Computed values

## TaNbCo2Ge2 in P-4m2, No. 115
OFR2 results
mean atomic volume: 15.0 Å3/atom

## InP in P-6m2
hybrid DFT (HSE06) results
calculated bandgap energy: 0.00 eV
measured: InP (zincblende, F-43m): band gap = 1.29 eV (300 K)

## Sr2Li3Al4Si in P-4m2, No. 115
DFT (LDA) results
average DOS within approximately ±0.2 eV of the Fermi level: 0.433 states/eV per atom

## SrInZn2Ga in Imm2, No. 44
hybrid DFT (HSE06) results
remark: doubtful: it includes the strain energy of another functional's geometry
E_form: -0.33 eV/atom

## Nd6IrO12 in R-3
DFT (PBEsol) results
remark: doubtful
mean atomic volume: 14.0 Å3/atom

## Y2O in Fddd, No. 70
r2SCAN+D3(BJ)-ATM results
mean atomic volume: 20.0 Å3/atom

## GaAl2As2Sb in I-4m2, No. 119, at 1.5 GPa
hybrid DFT (HSE06) results
calculated minimum direct band gap: 1.872 eV

## RbKAlF5 in Pmmm, No. 47
DFT (r2SCAN) results
maximum distance from Al to its first-shell neighbors: 1.860 angstrom

## beta-zirconium monosilicide in Cmcm, No. 63
DFT (PBEsol) results
E_form: -1.03 eV/atom
measured: ZrSi (orthorhombic): formation enthalpy = -35.4 kcal/mol

## Ag4TiTe2S2 in C2, No. 5
B3LYP+SOC results
mean atomic volume: 28.0 Å3/atom

## InAl3AsP3 in R3m, No. 160
DFT (r2SCAN) results
E_form: -0.61 eV/atom

## MgLiVO4 in Cmcm, No. 63, at 2.5 GPa
hybrid DFT (HSE06) results
remark: without LO-TO splitting
highest optical phonon frequency at Γ: 954 cm-1

## ZrPb2 in Cmcm, No. 63
LAK results
average DOS within approximately ±0.2 eV of the Fermi level: 0.339 states/eV per atom

## ScWB2 in Amm2, No. 38
N12 results
E_form: -0.68 eV/atom

## KVCl6 in F-43m, No. 216
DFT (PBEsol) results
remark: without LO-TO splitting
highest optical phonon frequency at Γ: 344 cm-1

## Y2TaNbSi2 in P-4m2, No. 115
PET-OMat-S (machine-learned potential) results
E_form: -0.63 eV/atom

## Zr2Zn2GaAl in P-6m2
DFT (PBEsol) results
remark: without LO-TO splitting
highest optical phonon frequency at Γ: 356 cm-1

## Zr3SiO8 in I-42m
SevenNet-0 (machine-learned potential) results
E_form: -3.19 eV/atom

## La6P2Se3S in C2, No. 5
hybrid DFT (HSE06) results
mean atomic volume: 27.4 Å3/atom

## RuAuBi2O6 in R3, No. 146
hybrid DFT (HSE06) results
remark: doubtful
mean atomic volume: 14.5 Å3/atom

## trizirconium tetranitride in R-3m, No. 166
DFT (r2SCAN) results
a-axis length: 3.432 angstrom
lattice parameter c: 25.36 angstrom
ρ_calc: 6.347 g/cm³
avg. NN distance r_NN: 2.151 angstrom
measured: Zr3N4 (phase not stated): density = 5.9 g/cm³

## Ba2MnO2Cl2 in I4/mmm, No. 139, using the Sr2MnO2Cl2 cell parameters
r2SCAN+rVV10 results
lowest q = 0 optical phonon frequency ν_opt (minus sign if imaginary): 83.74 cm-1

## KCdI2Br in P4/mmm, No. 123
DFT (PBEsol) results
average DOS within approximately ±0.2 eV of the Fermi level: 0.125 states/eV per atom

## Zn2HgAsI3 in Pm, +1.6% biaxial strain in the (010) plane
sX-LDA results
calculated minimum direct band gap: 1.305 eV

## Ca2CdSeO6 in R-3
CHGNet 0.3.0+D3(BJ) (machine-learned potential) results
remark: without LO-TO splitting
highest optical phonon frequency at Γ: 694 cm-1

## CsKNaSb in P-3m1, No. 164
DFT (LDA) results
harmonic mean of the directional hole effective masses: 0.794 m_e

## Sr2CdSi in Amm2, No. 38, using the Sr2InSi cell parameters
DFT (PBEsol) results
remark: doubtful
resistivity ρ at 300 K: 123.8 μΩ cm

## silver aluminium telluride in Pmn2_1, No. 31, biaxially strained by +0.8% in the (100) plane
PET-OMat-S (machine-learned potential) results
remark: without LO-TO splitting
highest optical phonon frequency at Γ: 333 cm-1

## Ba3NF3 in P21/m
PBEsol+D3 results
mean atomic volume: 21.9 Å3/atom

## Cs4LiI5 in R-3m
DFT (PBEsol) results
calculated bandgap energy: 3.56 eV

## NaBaAgVSe4 in I-4, No. 82
HISS results
largest local spin magnetic moment μ_spin: 1.842 μ_B

## Ga4BAs5 in I-4m2, No. 119
GFN1-xTB (tight binding) results
mean atomic volume: 21.6 Å3/atom